DFT results

Calculations on the reaction O-H* + Ru(EtCp)(dmpd) → O-Ru(EtCp)* + Hdmpd (Ru(EtCp)(dmpd) = (2,4-dimethylpentadienyl)(ethylcyclopentadienyl)ruthenium) on β-Si3N4(0001) surface terminated with 6.0 OH nm⁻² and 6.0 NH nm⁻² (1.50 nm² cell, gas at 10 Pa) with transition-state theory on r²SCAN+rVV10 (remark: this method missed its lab check on sticking probabilities; the slab has a lower form) yield a Arrhenius activation energy of the reaction from the adsorbed state (250 °C) of 1.08 eV, a log10 of the prefactor of the reaction from the adsorbed state in s⁻¹ (250 °C) of 12.6, a log10 of the rate constant of the reaction from the adsorbed state in s⁻¹ (250 °C) of 2.2, a log10 of the reverse rate constant in s⁻¹ (250 °C) of 8.9 and a log10 of the reaction probability per collision (250 °C) of -10.4.